* Pt2SrBa2 in C2/m: DFT (r2SCAN) average interband ε₂ between 800 and 2500 nm 19